Simulation summary

## amorphous In-Zn mixed oxide with a molar In-to-Zn ratio of 1:2, O atom (neighbours Zn at 1.92 Å (which has 4 O), Zn at 1.95 Å (4 O), In at 2.09 Å (6 O); 3.96 Å from the defect) at an O vacancy (charge 0; the missing O was bonded to 2 In and 2 Zn; nearest metals In at 1.5 Å, Zn at 1.9 Å, In at 2.6 Å, Zn at 3.0 Å and Zn at 3.0 Å), 1 eV broadening, energy scale calibrated to ZnO's measured peak
LAK with a full core hole on r2SCAN geometries results
remark: such values missed their lab check; a learned potential made the glass
oxygen K-edge photoabsorption onset (defined by σ reaching 0.25 Mb): 531.21 eV
center of gravity of the O K-edge absorption from 528 to 548 eV: 538.57 eV
location of the 1st of 3 maxima in the O K-edge absorption cross-section: 532.8 eV
O K-edge photoabsorption peak location (no. 2 of 3): 537.5 eV
O K-edge photoabsorption peak location (no. 3 of 3): 543.8 eV